{"compound": "InGa2O3N", "space_group": "Cc", "method": "HSE", "theoretical band gap E_g [eV]": 2.46}
{"compound": "ThIBr3", "space_group": "C2/m", "method": "HSE06+D3", "theoretical smallest direct gap [eV]": 3.72, "theoretical energy gap including spin-orbit interaction [eV]": 3.39, "crystallographic density D_x [g cm⁻³]": 6.02, "energy relative to competing phases [meV atom⁻¹]": 44}
{"compound": "Rb2Si3O7", "space_group": "P6_3/mmc", "method": "r²SCAN", "donor level depth E_C − E_D (hydrogenic model) [meV]": 156.76, "hydrogenic donor radius [Å]": 6.5, "effective static dielectric constant seen by a point charge": 7.4}
{"compound": "CdCoS2", "space_group": "R-3m", "method": "r2SCAN+rVV10", "formation energy [eV/atom]": -0.48}
{"compound": "CsCdAl2P3", "space_group": "Ama2", "system": "neutral Cd vacancy", "method": "r²SCAN", "M_tot(with vacancy) − M_tot(pristine) [μB]": 0.00}
{"compound": "Li2ZnZr2N4", "space_group": "Pm", "method": "HSE", "theoretical smallest direct gap [eV]": 2.88, "crystallographic density D_x [g cm⁻³]": 5.32}
{"compound": "Tl2InAlP4", "space_group": "I-4", "method": "r2SCAN+rVV10", "crystallographic density D_x [g cm⁻³]": 5.64, "energy relative to competing phases [meV atom⁻¹]": 110, "cohesive energy of the solid [eV/atom]": 3.34}
{"compound": "Ba4AgTa3O12", "space_group": "R-3", "method": "r²SCAN", "net magnetic moment μ [Bohr magnetons per atom]": 0.00}
{"compound": "NaBiTe2", "space_group": "R-3m", "system": "(10-14) face", "method": "r2SCAN+rVV10", "IP [eV]": 5.01}
{"compound": "CsGaSe2", "space_group": "C2/m", "system": "(20-1) face", "method": "r2SCAN+rVV10", "surface formation energy [J/m^2]": 0.16}
{"compound": "Sr6CrTi5IrV11O48", "space_group": "P1", "method": "HSE", "theoretical band gap E_g [eV]": 1.78}
{"compound": "Ta2Ge3", "space_group": "I4/mmm", "method": "r²SCAN", "bulk modulus [GPa]": 159}